Task: estimate the rev-vdW-DF2 result for pseudomorphic Re/Cu(100) (remark: the same calculation in r2SCAN+rVV10 missed its lab check on wetting; a stack has a lower form in a 2×2 cell).
Answer: per-atom energy of deposited monolayer 1 relative to the unstrained bulk metal (negative if the film wets the substrate) 1.23 eV, ΔE$_f$ (ML 2) per atom vs. unstrained bulk metal 0.78 eV, ΔE$_f$ (ML 3) per atom vs. unstrained bulk metal 0.23 eV, formation energy of the first monolayer per unit area, from the bulk metal and the bare substrate 3.03 J/m^2, per-atom atomization energy of the first adsorbed monolayer, to free atoms and the bare substrate 6.85 eV and energy per film atom to move the first monolayer from on top of the substrate to just below its top layer -0.38 eV

Q: What does rev-vdW-DF2 give for pseudomorphic Os/Ir(100) (remark: the same calculation in r2SCAN+rVV10 missed its lab check on wetting)?
A: The per-atom energy of deposited monolayer 1 relative to the unstrained bulk metal (negative if the film wets the substrate) is 0.55 eV, the ΔE$_f$ (ML 2) per atom vs. unstrained bulk metal is 0.01 eV, the ΔE$_f$ (ML 3) per atom vs. unstrained bulk metal is 0.17 eV, the formation energy of the first monolayer per unit area, from the bulk metal and the bare substrate is 1.18 J/m^2, the per-atom atomization energy of the first adsorbed monolayer, to free atoms and the bare substrate is 8.17 eV and the energy per film atom to move the first monolayer from on top of the substrate to just below its top layer is -0.63 eV.

Task: estimate the RPBE result for pseudomorphic Cu/Au(111) (remark: the same calculation in r2SCAN+rVV10 missed its lab check on wetting).
Answer: per-atom energy of deposited monolayer 1 relative to the unstrained bulk metal (negative if the film wets the substrate) 0.42 eV, ΔE$_f$ (ML 2) per atom vs. unstrained bulk metal 0.13 eV, ΔE$_f$ (ML 3) per atom vs. unstrained bulk metal 0.19 eV, formation energy of the first monolayer per unit area, from the bulk metal and the bare substrate 0.88 J/m^2, per-atom atomization energy of the first adsorbed monolayer, to free atoms and the bare substrate 2.62 eV and energy per film atom to move the first monolayer from on top of the substrate to just below its top layer -0.49 eV

Task: estimate the rev-vdW-DF2 result for pseudomorphic Hf on Mo(100) (remark: the same calculation in r2SCAN+rVV10 missed its lab check on wetting).
Answer: per-atom energy of deposited monolayer 1 relative to the unstrained bulk metal (negative if the film wets the substrate) -1.18 eV, ΔE$_f$ (ML 2) per atom vs. unstrained bulk metal 0.07 eV, ΔE$_f$ (ML 3) per atom vs. unstrained bulk metal 0.09 eV, formation energy of the first monolayer per unit area, from the bulk metal and the bare substrate -1.90 J/m^2, per-atom atomization energy of the first adsorbed monolayer, to free atoms and the bare substrate 7.66 eV and energy per film atom to move the first monolayer from on top of the substrate to just below its top layer 1.29 eV

Task: estimate the r²SCAN+rVV10 result for pseudomorphic Co/Ni(111) (remark: this method missed its lab check on wetting; the reference is hcp Co, though this method puts fcc lower).
Answer: per-atom energy of deposited monolayer 1 relative to the unstrained bulk metal (negative if the film wets the substrate) 0.10 eV and formation energy of the first monolayer per unit area, from the bulk metal and the bare substrate 0.31 J/m^2

Task: estimate the RPBE result for pseudomorphic Al on Pd(111) (remark: the same calculation in r2SCAN+rVV10 missed its lab check on wetting; the slab's magnetism may be an artefact).
Answer: per-atom energy of deposited monolayer 1 relative to the unstrained bulk metal (negative if the film wets the substrate) -0.90 eV, ΔE$_f$ (ML 2) per atom vs. unstrained bulk metal -0.14 eV, ΔE$_f$ (ML 3) per atom vs. unstrained bulk metal 0.04 eV, formation energy of the first monolayer per unit area, from the bulk metal and the bare substrate -2.10 J/m^2, per-atom atomization energy of the first adsorbed monolayer, to free atoms and the bare substrate 4.06 eV and energy per film atom to move the first monolayer from on top of the substrate to just below its top layer -0.95 eV

Q: What does r²SCAN+rVV10 give for a pseudomorphic Cu overlayer on clean MgO(100) (remark: this method missed its lab check on wetting)?
A: The per-atom energy of deposited monolayer 1 relative to the unstrained bulk metal (negative if the film wets the substrate) is 1.81 eV, the ΔE$_f$ (ML 2) per atom vs. unstrained bulk metal is -0.36 eV, the ΔE$_f$ (ML 3) per atom vs. unstrained bulk metal is 0.20 eV, the formation energy of the first monolayer per unit area, from the bulk metal and the bare substrate is 3.29 J/m^2 and the per-atom atomization energy of the first adsorbed monolayer, to free atoms and the bare substrate is 2.33 eV.

Q: What does GGA-PBEsol give for pseudomorphic Pt/V(110) (remark: the same calculation in r2SCAN+rVV10 missed its lab check on wetting)?
A: The per-atom energy of deposited monolayer 1 relative to the unstrained bulk metal (negative if the film wets the substrate) is -1.01 eV, the ΔE$_f$ (ML 2) per atom vs. unstrained bulk metal is 0.28 eV, the ΔE$_f$ (ML 3) per atom vs. unstrained bulk metal is 0.35 eV, the formation energy of the first monolayer per unit area, from the bulk metal and the bare substrate is -2.62 J/m^2 and the energy per film atom to move the first monolayer from on top of the substrate to just below its top layer is 0.70 eV.

Task: estimate the GGA-PBEsol result for pseudomorphic Ru/Ag(100) (remark: the same calculation in r2SCAN+rVV10 missed its lab check on wetting).
Answer: per-atom energy of deposited monolayer 1 relative to the unstrained bulk metal (negative if the film wets the substrate) 2.32 eV, ΔE$_f$ (ML 2) per atom vs. unstrained bulk metal -0.46 eV, ΔE$_f$ (ML 3) per atom vs. unstrained bulk metal 0.83 eV, formation energy of the first monolayer per unit area, from the bulk metal and the bare substrate 4.52 J/m^2, per-atom atomization energy of the first adsorbed monolayer, to free atoms and the bare substrate 5.45 eV and energy per film atom to move the first monolayer from on top of the substrate to just below its top layer -0.70 eV

Task: estimate the rev-vdW-DF2 result for pseudomorphic Nb on bare WC(0001), ending in W (remark: the same calculation in r2SCAN+rVV10 missed its lab check on wetting).
Answer: per-atom energy of deposited monolayer 1 relative to the unstrained bulk metal (negative if the film wets the substrate) -0.07 eV, ΔE$_f$ (ML 2) per atom vs. unstrained bulk metal 0.10 eV, ΔE$_f$ (ML 3) per atom vs. unstrained bulk metal 0.08 eV and formation energy of the first monolayer per unit area, from the bulk metal and the bare substrate -0.15 J/m^2

Task: estimate the GGA-PBEsol result for pseudomorphic Fe on fcc Co(100) (remark: the same calculation in r2SCAN+rVV10 missed its lab check on wetting).
Answer: per-atom energy of deposited monolayer 1 relative to the unstrained bulk metal (negative if the film wets the substrate) 0.06 eV, ΔE$_f$ (ML 2) per atom vs. unstrained bulk metal 0.09 eV, ΔE$_f$ (ML 3) per atom vs. unstrained bulk metal 0.04 eV, formation energy of the first monolayer per unit area, from the bulk metal and the bare substrate 0.17 J/m^2, per-atom atomization energy of the first adsorbed monolayer, to free atoms and the bare substrate 5.59 eV and energy per film atom to move the first monolayer from on top of the substrate to just below its top layer 0.03 eV

Q: What does rev-vdW-DF2 give for pseudomorphic Cu/W(100) (remark: the same calculation in r2SCAN+rVV10 missed its lab check on wetting)?
A: The per-atom energy of deposited monolayer 1 relative to the unstrained bulk metal (negative if the film wets the substrate) is -0.52 eV, the ΔE$_f$ (ML 2) per atom vs. unstrained bulk metal is -0.23 eV, the ΔE$_f$ (ML 3) per atom vs. unstrained bulk metal is 0.19 eV, the formation energy of the first monolayer per unit area, from the bulk metal and the bare substrate is -0.83 J/m^2, the per-atom atomization energy of the first adsorbed monolayer, to free atoms and the bare substrate is 4.12 eV and the energy per film atom to move the first monolayer from on top of the substrate to just below its top layer is 1.60 eV.

Task: estimate the r²SCAN+rVV10 result for a pseudomorphic Pd overlayer on clean TiN(100) (remark: this method missed its lab check on wetting; this method wrongly makes the bulk metal magnetic).
Answer: per-atom energy of deposited monolayer 1 relative to the unstrained bulk metal (negative if the film wets the substrate) 0.75 eV, ΔE$_f$ (ML 2) per atom vs. unstrained bulk metal -0.11 eV, ΔE$_f$ (ML 3) per atom vs. unstrained bulk metal 0.15 eV and formation energy of the first monolayer per unit area, from the bulk metal and the bare substrate 1.35 J/m^2

Task: estimate the GGA-PBEsol result for pseudomorphic Al/V(100) (remark: the same calculation in r2SCAN+rVV10 missed its lab check on wetting).
Answer: per-atom energy of deposited monolayer 1 relative to the unstrained bulk metal (negative if the film wets the substrate) -1.11 eV, ΔE$_f$ (ML 2) per atom vs. unstrained bulk metal 0.14 eV, ΔE$_f$ (ML 3) per atom vs. unstrained bulk metal 0.02 eV, formation energy of the first monolayer per unit area, from the bulk metal and the bare substrate -2.04 J/m^2, per-atom atomization energy of the first adsorbed monolayer, to free atoms and the bare substrate 4.92 eV and energy per film atom to move the first monolayer from on top of the substrate to just below its top layer 1.24 eV

Q: What does GGA-PBEsol give for pseudomorphic Cu on monolayer h-BN (remark: the same calculation in r2SCAN+rVV10 missed its lab check on wetting)?
A: The per-atom energy of deposited monolayer 1 relative to the unstrained bulk metal (negative if the film wets the substrate) is 0.94 eV, the ΔE$_f$ (ML 2) per atom vs. unstrained bulk metal is 0.14 eV, the ΔE$_f$ (ML 3) per atom vs. unstrained bulk metal is -0.02 eV, the formation energy of the first monolayer per unit area, from the bulk metal and the bare substrate is 2.79 J/m^2 and the per-atom atomization energy of the first adsorbed monolayer, to free atoms and the bare substrate is 3.13 eV.

Q: What does RPBE give for pseudomorphic V/Ir(100) (remark: the same calculation in r2SCAN+rVV10 missed its lab check on wetting)?
A: The per-atom energy of deposited monolayer 1 relative to the unstrained bulk metal (negative if the film wets the substrate) is -0.39 eV, the formation energy of the first monolayer per unit area, from the bulk metal and the bare substrate is -0.82 J/m^2, the per-atom atomization energy of the first adsorbed monolayer, to free atoms and the bare substrate is 5.22 eV and the energy per film atom to move the first monolayer from on top of the substrate to just below its top layer is -1.06 eV.

Q: What does GGA-PBEsol give for Zn grown pseudomorphically on monolayer MoS$_2$ (remark: the same calculation in r2SCAN+rVV10 missed its lab check on wetting)?
A: The per-atom energy of deposited monolayer 1 relative to the unstrained bulk metal (negative if the film wets the substrate) is 0.87 eV, the ΔE$_f$ (ML 2) per atom vs. unstrained bulk metal is 0.21 eV, the ΔE$_f$ (ML 3) per atom vs. unstrained bulk metal is 0.18 eV, the formation energy of the first monolayer per unit area, from the bulk metal and the bare substrate is 1.63 J/m^2 and the per-atom atomization energy of the first adsorbed monolayer, to free atoms and the bare substrate is 0.71 eV.

Task: estimate the rev-vdW-DF2 result for pseudomorphic Ag/Al(100) (remark: the same calculation in r2SCAN+rVV10 missed its lab check on wetting).
Answer: per-atom energy of deposited monolayer 1 relative to the unstrained bulk metal (negative if the film wets the substrate) -0.07 eV, ΔE$_f$ (ML 2) per atom vs. unstrained bulk metal 0.05 eV, ΔE$_f$ (ML 3) per atom vs. unstrained bulk metal -0.03 eV, formation energy of the first monolayer per unit area, from the bulk metal and the bare substrate -0.13 J/m^2, per-atom atomization energy of the first adsorbed monolayer, to free atoms and the bare substrate 2.83 eV and energy per film atom to move the first monolayer from on top of the substrate to just below its top layer 0.06 eV

Task: estimate the rev-vdW-DF2 result for pseudomorphic Ti/V(100) (remark: the same calculation in r2SCAN+rVV10 missed its lab check on wetting).
Answer: per-atom energy of deposited monolayer 1 relative to the unstrained bulk metal (negative if the film wets the substrate) -0.48 eV, ΔE$_f$ (ML 2) per atom vs. unstrained bulk metal 0.21 eV, ΔE$_f$ (ML 3) per atom vs. unstrained bulk metal 0.04 eV, formation energy of the first monolayer per unit area, from the bulk metal and the bare substrate -0.86 J/m^2, per-atom atomization energy of the first adsorbed monolayer, to free atoms and the bare substrate 5.86 eV and energy per film atom to move the first monolayer from on top of the substrate to just below its top layer 0.84 eV

Task: estimate the rev-vdW-DF2 result for pseudomorphic Pd/Hf(0001) (remark: the same calculation in r2SCAN+rVV10 missed its lab check on wetting).
Answer: per-atom energy of deposited monolayer 1 relative to the unstrained bulk metal (negative if the film wets the substrate) -1.18 eV, ΔE$_f$ (ML 2) per atom vs. unstrained bulk metal 0.66 eV, ΔE$_f$ (ML 3) per atom vs. unstrained bulk metal 0.30 eV, formation energy of the first monolayer per unit area, from the bulk metal and the bare substrate -2.15 J/m^2, per-atom atomization energy of the first adsorbed monolayer, to free atoms and the bare substrate 5.20 eV and energy per film atom to move the first monolayer from on top of the substrate to just below its top layer 0.58 eV

Task: estimate the GGA-PBEsol result for pseudomorphic Rh/Ag(110) (remark: the same calculation in r2SCAN+rVV10 missed its lab check on wetting).
Answer: per-atom energy of deposited monolayer 1 relative to the unstrained bulk metal (negative if the film wets the substrate) 1.61 eV, ΔE$_f$ (ML 2) per atom vs. unstrained bulk metal 0.04 eV, ΔE$_f$ (ML 3) per atom vs. unstrained bulk metal 0.41 eV, formation energy of the first monolayer per unit area, from the bulk metal and the bare substrate 2.22 J/m^2, per-atom atomization energy of the first adsorbed monolayer, to free atoms and the bare substrate 5.06 eV and energy per film atom to move the first monolayer from on top of the substrate to just below its top layer -0.59 eV

Task: estimate the RPBE result for pseudomorphic Cu on Ir(100) (remark: the same calculation in r2SCAN+rVV10 missed its lab check on wetting).
Answer: per-atom energy of deposited monolayer 1 relative to the unstrained bulk metal (negative if the film wets the substrate) -0.52 eV, ΔE$_f$ (ML 2) per atom vs. unstrained bulk metal 0.04 eV, ΔE$_f$ (ML 3) per atom vs. unstrained bulk metal -0.01 eV, formation energy of the first monolayer per unit area, from the bulk metal and the bare substrate -1.10 J/m^2, per-atom atomization energy of the first adsorbed monolayer, to free atoms and the bare substrate 3.56 eV and energy per film atom to move the first monolayer from on top of the substrate to just below its top layer 1.07 eV

Q: What does rev-vdW-DF2 give for pseudomorphic Rh/Ir(100) (remark: the same calculation in r2SCAN+rVV10 missed its lab check on wetting)?
A: The per-atom energy of deposited monolayer 1 relative to the unstrained bulk metal (negative if the film wets the substrate) is -0.28 eV, the ΔE$_f$ (ML 2) per atom vs. unstrained bulk metal is 0.06 eV, the ΔE$_f$ (ML 3) per atom vs. unstrained bulk metal is 0.01 eV, the formation energy of the first monolayer per unit area, from the bulk metal and the bare substrate is -0.59 J/m^2, the per-atom atomization energy of the first adsorbed monolayer, to free atoms and the bare substrate is 6.39 eV and the energy per film atom to move the first monolayer from on top of the substrate to just below its top layer is 0.28 eV.

Q: What does RPBE give for a pseudomorphic V overlayer on clean TaC(100) (remark: the same calculation in r2SCAN+rVV10 missed its lab check on wetting)?
A: The per-atom energy of deposited monolayer 1 relative to the unstrained bulk metal (negative if the film wets the substrate) is 0.84 eV, the ΔE$_f$ (ML 2) per atom vs. unstrained bulk metal is -0.52 eV, the ΔE$_f$ (ML 3) per atom vs. unstrained bulk metal is -0.12 eV, the formation energy of the first monolayer per unit area, from the bulk metal and the bare substrate is 1.36 J/m^2 and the per-atom atomization energy of the first adsorbed monolayer, to free atoms and the bare substrate is 3.99 eV.